Simulation summary

fluorine substituting for oxygen in amorphous indium gallium zinc oxide (In:Ga:Zn = 1:1:4), O site originally coordinated by Ga (1.82 Å) and two Zn (1.90 and 1.94 Å) by HISS (remark: a learned potential made the glass; not checked against measurements; one site in one model) → Fermi level, counted upwards from the conduction band minimum, at which the ion takes two electrons and parts into a neutral O vacancy and a distant ion (charge +1) 0.30 eV
one F atom replacing one O atom in amorphous In-Ga oxide (In:Ga atomic ratio 1:1), at an O site with original bond lengths of 1.84 and 1.84 Å (Ga–O) and 2.18 Å (In–O) by r2SCAN meta-GGA (remark: a learned potential made the glass; not checked against measurements; one site in one model; includes a lasting rearrangement of the glass) → Fermi level, counted upwards from the conduction band minimum, at which the ion takes two electrons and parts into a neutral O vacancy and a distant ion (charge +1) 0.69 eV
chlorine substituting for oxygen in amorphous indium gallium zinc oxide (In:Ga:Zn = 3:2:1), O site originally coordinated by Zn (2.01 Å) and two In (2.04 and 2.10 Å) by r2SCAN meta-GGA (remark: a learned potential made the glass; not checked against measurements; one site in one model) → Fermi level, counted upwards from the conduction band minimum, at which the ion takes two electrons and parts into a neutral O vacancy and a distant ion (charge +1) 0.65 eV
Cl on O's site in amorphous In-Ga-Zn oxide (In:Ga:Zn = 2:1:1), at an O site originally bonded to In at 2.10 Å, In at 2.17 Å, In at 2.19 Å, In at 2.38 Å by HSE06 hybrid DFT (remark: a learned potential made the glass; not checked against measurements; one site in one model; may include the glass's own relaxation) → Fermi level, counted upwards from the conduction band minimum, at which the ion takes two electrons and parts into a neutral O vacancy and a distant ion (charge +1) 0.71 eV
chlorine incorporated in place of oxygen in the amorphous InGaZnO4 network, substitutional on O, original coordination Ga 1.93 Å / Zn 1.95 Å / Ga 1.97 Å by HISS (remark: a learned potential made the glass; not checked against measurements; one site in one model) → Fermi level, counted upwards from the conduction band minimum, at which the ion takes two electrons and parts into a neutral O vacancy and a distant ion (charge +1) 0.51 eV
F on O's site in amorphous Ga-Zn oxide (Ga:Zn = 1:1), at an O site originally bonded to Ga at 1.88 Å, Ga at 1.88 Å, Ga at 1.97 Å by HISS (remark: a learned potential made the glass; not checked against measurements; one site in one model) → Fermi level, counted upwards from the conduction band minimum, at which the ion takes two electrons and parts into a neutral O vacancy and a distant ion (charge +1) -0.29 eV
F on O's site in amorphous In-Ga-Zn oxide (In:Ga:Zn = 1:2:1), at an O site originally bonded to Zn at 1.87 Å, Zn at 1.91 Å, In at 1.99 Å by r2SCAN meta-GGA (remark: a learned potential made the glass; not checked against measurements; one site in one model) → Fermi level, counted upwards from the conduction band minimum, at which the ion takes two electrons and parts into a neutral O vacancy and a distant ion (charge +1) 0.33 eV
one F atom replacing one O atom in amorphous In-Ga oxide (In:Ga atomic ratio 1:2), at an O site with original bond lengths of 1.94 and 1.97 Å (Ga–O) and 2.19 Å (In–O) by HISS (remark: a learned potential made the glass; not checked against measurements; one site in one model) → Fermi level, counted upwards from the conduction band minimum, at which the ion takes two electrons and parts into a neutral O vacancy and a distant ion (charge +1) 0.54 eV
F on O's site in amorphous In2O3, at an O site originally bonded to In at 2.09 Å, In at 2.14 Å, In at 2.21 Å, In at 2.27 Å by DD-PBE0 (remark: a learned potential made the glass; not checked against measurements; one site in one model) → Fermi level, counted upwards from the conduction band minimum, at which the ion takes two electrons and parts into a neutral O vacancy and a distant ion (charge +1) 0.58 eV
one F atom replacing one O atom in amorphous In-Zn oxide (In:Zn atomic ratio 1:1), O site originally coordinated by three Zn at 1.97, 1.98 and 2.02 Å and one In at 2.21 Å by r2SCAN meta-GGA (remark: a learned potential made the glass; not checked against measurements; one site in one model) → Fermi level, counted upwards from the conduction band minimum, at which the ion takes two electrons and parts into a neutral O vacancy and a distant ion (charge +1) 1.35 eV
Cl on O's site in amorphous In-Zn oxide (In:Zn = 1:5), at an O site originally bonded to Zn at 1.96 Å, Zn at 1.98 Å, Zn at 2.00 Å, In at 2.23 Å by HSE06 hybrid DFT (remark: a learned potential made the glass; not checked against measurements; one site in one model) → Fermi level, counted upwards from the conduction band minimum, at which the ion takes two electrons and parts into a neutral O vacancy and a distant ion (charge +1) 0.80 eV
fluorine substituting for oxygen in amorphous indium gallium zinc oxide (In:Ga:Zn = 2:3:1), on the oxygen site formerly bound to gallium at 1.91 Å, zinc at 1.95 and 1.98 Å and indium at 2.20 Å by DD-PBE0 (remark: a learned potential made the glass; not checked against measurements; one site in one model; a lower form of another sort isn't counted) → Fermi level, counted upwards from the conduction band minimum, at which the ion takes two electrons and parts into a neutral O vacancy and a distant ion (charge +1) -0.21 eV
chlorine substituting for oxygen in amorphous indium gallium zinc oxide (In:Ga:Zn = 1:3:6), first shell of the O site before the defect is introduced: Ga at 1.83 Å, Zn at 1.94, 1.94 and 2.40 Å by HSE06 hybrid DFT (remark: a learned potential made the glass; not checked against measurements; one site in one model) → Fermi level, counted upwards from the conduction band minimum, at which the ion takes two electrons and parts into a neutral O vacancy and a distant ion (charge +1) 0.13 eV
chlorine substituting for oxygen in amorphous indium gallium zinc oxide (In:Ga:Zn = 3:1:1), O site originally coordinated by two Zn at 2.00 and 2.06 Å and two In at 2.12 and 2.21 Å by HSE06 hybrid DFT (remark: a learned potential made the glass; not checked against measurements; one site in one model) → Fermi level, counted upwards from the conduction band minimum, at which the ion takes two electrons and parts into a neutral O vacancy and a distant ion (charge +1) 0.82 eV
fluorine substituting for oxygen in amorphous indium gallium zinc oxide (In:Ga:Zn = 1:4:1), O site originally coordinated by Ga (1.82 Å), Zn (1.96 Å) and In (2.08 Å) by HSE06 (relaxed in HSE06) (remark: a learned potential made the glass; not checked against measurements; one site in one model) → Fermi level, counted upwards from the conduction band minimum, at which the ion takes two electrons and parts into a neutral O vacancy and a distant ion (charge +1) -0.02 eV
one Cl atom replacing one O atom in amorphous In-Ga oxide (In:Ga atomic ratio 1:5), O site, originally CN = 3 with r(O–Ga) = 1.84, 1.84, 1.92 Å by HSE06 (relaxed in HSE06) (remark: a learned potential made the glass; not checked against measurements; one site in one model; includes a lasting rearrangement of the glass) → Fermi level, counted upwards from the conduction band minimum, at which the ion takes two electrons and parts into a neutral O vacancy and a distant ion (charge +1) 0.30 eV
fluorine substituting for oxygen in amorphous indium gallium zinc oxide (In:Ga:Zn = 1:1:2), on the oxygen site formerly bound to gallium at 1.92 Å, zinc at 1.94 and 2.03 Å and indium at 2.20 Å by r2SCAN meta-GGA (remark: a learned potential made the glass; not checked against measurements; one site in one model) → Fermi level, counted upwards from the conduction band minimum, at which the ion takes two electrons and parts into a neutral O vacancy and a distant ion (charge +1) 0.67 eV
fluorine substituting for oxygen in amorphous indium gallium zinc oxide (In:Ga:Zn = 3:1:2), O site originally coordinated by two Zn at 1.96 and 2.05 Å and two In at 2.11 and 2.31 Å by HSE06 (relaxed in HSE06) (remark: a learned potential made the glass; not checked against measurements; one site in one model) → Fermi level, counted upwards from the conduction band minimum, at which the ion takes two electrons and parts into a neutral O vacancy and a distant ion (charge +1) 0.92 eV